DFT results

HSE06 on r²SCAN geometries run on a-Ga2O3, H atom (neighbours Ga at 1.58 Å (which has 2 O); nearest O at 2.26 and 2.66 Å) at an O vacancy holding one H (charge 0; as H on metal; the missing O was bonded to 2 Ga; nearest metals Ga at 1.2 Å, Ga at 2.2 Å, Ga at 3.2 Å, Ga at 3.5 Å and Ga at 3.5 Å) (remark: not checked against measurements; a learned potential made the glass; this form is never the stable one in HSE06) finished: one-third of the trace of the ¹H hyperfine tensor = 284 MHz, A_min(¹H) (hyperfine principal value of smallest magnitude) = 280 MHz, principal hyperfine parameter A_ii of ¹H (second largest in magnitude) = 285 MHz, principal value of A(¹H) with the largest magnitude = 287 MHz
r²SCAN-D4//ωB97X-D3(BJ) run on gas-phase TaF3Cl2 fragmenting into TaF2Cl2 and atomic fluorine (remark: not checked against measurements) finished: 0 K bond dissociation energy = 5.85 eV
HSE06 ΔSCF on r²SCAN+rVV10 geometries run on bare amorphous InGaZnO4, O atom (bonded to C, and to Zn of the surface) of intact adsorbed CoCp(CO)2, coverage 0.86 per nm² (remark: not checked against measurements; one small patch, and a learned potential made the glass; a bond of the surface opens) finished: core-level O 1s binding-energy shift (relative to O bonded to C in gaseous CoCp(CO)2) = -1.81 eV
RPBE//r²SCAN+rVV10 run on clean (110) surface of molybdenum, inhibitor layer of pyridine (bound by pyridine → C5H4N* + ½ H2), lateral cell area: 1.54 nm² (remark: r2SCAN+rVV10 missed its lab check on layers' densities and losses) finished: reaction energy per additional molecule on increasing the coverage from 3.9 to 4.6 nm⁻² = 1.28 eV, reaction energy per additional molecule on increasing the coverage from 4.6 to 5.2 nm⁻² = 2.30 eV
optB88-vdW//rev-vdW-DF2 run on elementary step SiBr2N(CH3)2* → N(CH3)2* + SiBr2* over the Si termination of C49-TiSi2(021) indexed with a < c < b (remark: not checked against measurements) finished: reaction energy with each species adsorbed separately = -0.33 eV
r²SCAN+rVV10 run on single Pd atom on free-standing monolayer 1H-WSe2 with a single W vacancy, adsorbed from above finished: q_Bader(Pd) = 0.14 e, m_Hirshfeld(Pd) = 0.00 Bohr magnetons, total magnetisation = 0 Bohr magnetons, minimum Pd–Se separation = 2.43 Å, minimum Pd–W separation = 2.88 Å
transition-state theory on optB88-vdW//r²SCAN+rVV10 run on bare Cu(111), reaction HfCp(NMe2)3 → C11H22HfN3* + H* (by C-H scission; HfCp(NMe2)3 = (cyclopentadienyl)tris(dimethylamido)hafnium) at a full inhibitor layer of 3-hexyne (bound by hexyne → C6H9* + ½ H2; 2.7 per nm²), less one molecule per cell,, 1.48 nm² cell, gas at 10 Pa (remark: not checked against measurements; an unconfirmed saddle; assumes that the H is carried off; the inhibitors move aside, over an unknown barrier; with estimated vibrations) finished: log10 of the net rate per site in s⁻¹ at 150 °C, for this reaction in the absence of competing ones = -1.7, log10 of the net rate per site in s⁻¹ at 250 °C, for this reaction in the absence of competing ones = -1.8, log10 of the net rate per site in s⁻¹ at 350 °C, for this reaction in the absence of competing ones = -1.9
r²SCAN+rVV10 run on hydroxylated monoclinic HfO2(-111) slab carrying 2.3 bridging and 2.3 terminal OH groups per square nanometer, gain peak (mostly the O-H stretch of OH bonded to Hf and Zn) in the infrared difference spectrum (after less before, reacting groups only, field normal to the surface, 20 cm-1 line width) of the step O-H* + ZnEt2 → O-ZnEt* + C2H6, lateral cell size 1.3 nm² (remark: not checked against measurements; the product may have lower forms) finished: increase in I_IR per cell, reported as one line of the same peak amplitude = 6.0 km/mol
r²SCAN run on wurtzite AlN with Gd on 16.7% of the cation sites, stress-free, one quasi-random Al40Gd8N48 cell finished: clamped static relative permittivity perpendicular to the c axis = 9.43, static dielectric constant along c at fixed strain = 11.47
harmonic transition-state theory on optB88-vdW//rev-vdW-DF2 run on C2H5* ⟶ CH3CH* + H* at the Si-terminated (011) facet of PtSi (lattice constants b < a < c) (remark: the same calculation in rev-vdW-DF2 missed its lab check on barriers) finished: 200 °C forward rate constant, log10(k/s⁻¹) = -5.8, 300 °C forward rate constant, log10(k/s⁻¹) = -2.5, 400 °C forward rate constant, log10(k/s⁻¹) = -0.2, log10 k_b (s⁻¹ per site, unit coverages) at 300 °C = 4.3
ωB97X-D3(BJ) run on gas-phase reaction Ru(C2H5)Cp(CO)2 + cyclo[OSiH2OSiH2OSiH2] → Ru(OSiH2OSiH2OSiH2CH2CH3)Cp(CO)2, second reactant: a molecular model of a siloxane ring of three Si; surface modeled: silica finished: interatomic distance of the former Ru–C bond in the product = 4.50 Å, MBO(Ru···C) for the cleaved bond in the product = 0.00, new Ru–O bond length in the product = 2.06 Å, Mayer's bond order for the new ruthenium-oxygen bond in the reaction product = 0.60, new Si–C bond length in the product = 1.86 Å, Mayer's bond order for the new silicon-carbon bond in the reaction product = 1.09
HSE run on tetragonal perovskite BTO, Ru replacing Ba, atoms exchanged with reservoirs of the pure elements (remark: the perfect host is probably unstable at 0 K; a hybrid suits this metal reservoir poorly; not checked against measurements) finished: midgap formation energy = 6.38 eV, defect charge state q (E_F at midgap) = 2 e, E_f(q = +5, E_F = E_VBM) = -0.08 eV, E_f(q = +4, E_F = E_VBM) = 0.54 eV, E_f(q = +2, E_F = E_VBM) = 3.02 eV, E_f(q = +1, E_F = E_VBM) = 4.91 eV
r²SCAN run on rhombohedral InGaZnO4 (R3m) with Zr substituting for 25% of the Ga (3.1×10²¹ dopants per cm³), crystal with separate Ga and Zn layers, neutral dopants in a periodic supercell, undoped r2SCAN lattice parameters, without SOC (remark: the same calculation in HSE06 missed its lab check) finished: electron optical mass = 0.641 mₑ, intraband plasma frequency = 2.57 eV
B3LYP-D4/C-PCM run on first transition state in the aqueous cleavage of the Si-N bond of Si(NH2)3-N(SiH3)2 (a cluster model of silicon nitride) by F⁻, 3 further explicit waters, etchant at 1 mol/L, associative path; at this point: Si-F forms finished: length of the Si–N bond to the leaving group = 1.766 Å, imag. freq. (abs. value) = 93 cm⁻¹, d(Si–F) of the forming bond = 2.132 Å, angle between the forming bond and the leaving-group bond = 82 degrees
r²SCAN+rVV10 run on a-SiO2 with an OH site density of 4.1 sites/nm², reaction [C2H3O2]* + TiCl4 → Cl* + [C2H3O2]TiCl3 at a full inhibitor layer of acetic acid (bound by AcOH + OH* → C2H3O2* + H2O; 3.4 per nm²), lateral cell area: 1.45 nm² (remark: an unconfirmed saddle; one patch of a glass that a learned potential made; the slab has a lower form) finished: TS bond length of the reacting Ti–O pair = 2.55 Å, TS bond length of the reacting Cl–Si pair = 2.61 Å, TS bond length of the reacting Ti–Cl pair = 2.36 Å, TS bond length of the reacting O–Si pair = 2.01 Å
ωB97X-D3(BJ) run on bimolecular gas-phase exchange MoO2Br2 + BH3 → MoH(O)2Br + BH2Br finished: Mo–Br bond distance (reacting bond, first reactant) = 2.38 Å, Mo–Br Mayer bond order in the first reactant (reacting bond) = 1.03, first reactant's Hirshfeld charge on molybdenum = 0.83 e, reacting B-H bond distance in reactant 2 = 1.20 Å, Mayer bond order (MBO) of the reactive B–H bond in the second reactant = 0.98, boron partial charge in reactant 2 (Hirshfeld scheme) = 0.18 e
r²SCAN-D4//ωB97X-D3(BJ) run on gas-phase dissociation SnH2(iPr) → SnH(iPr) + H (remark: not checked against measurements) finished: 0 K bond dissociation energy = 2.15 eV
a collision-limit estimate on PBE0-D3(BJ) run on the gas-phase reaction PH2Ph → PH2 + Ph (remark: not checked against measurements; a structure keeps a stray imaginary mode) finished: log10 of an upper bound on the high-pressure rate constant in s⁻¹ at 200 °C = -19.1, log10 of an upper bound on the high-pressure rate constant in s⁻¹ at 300 °C = -12.6, log10 of an upper bound on the high-pressure rate constant in s⁻¹ at 400 °C = -8.0
scalar-relativistic r²SCAN run on an isolated pair of neutral Pd and Os atoms, lowest electronic state found, positive if the Os end is positive finished: dipole moment at a separation of 1.5 Å = 0.19 D, dipole moment at a separation of 1.6 Å = 0.50 D, dipole moment at a separation of 1.8 Å = -0.02 D, dipole moment at a separation of 2 Å = -0.71 D, dipole moment at a separation of 2.2 Å = -0.92 D
ωB97M(2)//PBE0-D3(BJ) run on the gas-phase reaction Zn(OMe)2 + HF → ZnF(OMe) + MeOH (remark: not checked against measurements; the saddle lies below the separated products; the reactants first form a complex; the barrier from the reactants' complex may be much higher) finished: one-step activation enthalpy at 298 K relative to the separated reactants = -46.5 kJ/mol
r²SCAN+rVV10 run on Gd-substituted polar orthorhombic ZrO2 with Gd on 12.5% of cation sites and 3.12% of the O sites vacant to compensate it, film orientation (111), biaxial strain +2%, alloy model: one Zr28Gd4O62 SQS, domain state: single, tensor axes: 1 = long axis, 3 = P direction from the fluorite reference (remark: the polar phase is strongly distorted; a more distorted form of the stress-free polar phase is lower) finished: elastic stiffness coefficient C33, clamped-ion contribution = 399 GPa
r²SCAN run on wurtzite zinc oxide, P at an interstitial site finished: net atomic charge of P from Bader analysis, defect charge state +1 = 1.27 e, net atomic charge of P from Bader analysis, defect charge state 0 = 0.43 e
r²SCAN run on CsCl-type RuAl Σ3 (112)[1-10] symmetric tilt boundary with Ni replacing Ru, solute concentration per unit boundary area: 1.15 nm⁻² (remark: the solute's site lies off the boundary plane) finished: nearest-neighbour Ni–Al spacing (minimum) = 2.53 Å, nearest-neighbour Ni–Ru spacing (minimum) = 2.59 Å, Bader partial charge on the Ni solute = -0.89 e, solute-induced expansion normal to the boundary (relative to the clean boundary) = -0.02 Å
ωB97X-D3(BJ) run on transition state of the gas-phase reaction Si(CH3)3(NHSi(CH3)3) + SiH3NHSiH3 → Si(CH3)3(N(SiH3)2) + Si(CH3)3(NH2), singlet path; second reactant: a molecular model of an imide bridge; surface modeled: silicon nitride finished: unsigned imaginary frequency ν_i = 174 cm⁻¹, net Hirshfeld charge on the first reactant moiety = 0.37 e